Calculated properties

WMoB in Cmcm by PET-MAD-S 1.6 (machine-learned potential) → incompressibility 234 GPa
CuPtMo6 in Pm-3 by PET-OMAD-S (machine-learned potential) → incompressibility 250 GPa
Sc4Ca3O9 in R-3 by MACE-MPA-0 (machine-learned potential) → incompressibility 130 GPa
Tl2GaZr in I4/mmm by PET-OMAD-S (machine-learned potential) → incompressibility 85 GPa
RuY2LiO6 in P21/c by SevenNet-l3i5 (machine-learned potential) (remark: not the ground state) → incompressibility 116 GPa
CaGa2SiPN3 in Cm by PBEsol → incompressibility 130 GPa
La3Y2LuSb3Bi3 in Cm by PBEsol → incompressibility 59 GPa
ordered Ga0.25Al0.75P0.75Sb0.25 in P3m1 by GFN1-xTB (tight binding) → incompressibility 70 GPa
In2CuIrMg4 in P-6m2 by PBEsol → incompressibility 76 GPa
CsAgPtF6 in P312 by PBEsol → incompressibility 22 GPa
ordered Hf0.5Zr0.5IrAs in P-4m2 by PBEsol → incompressibility 172 GPa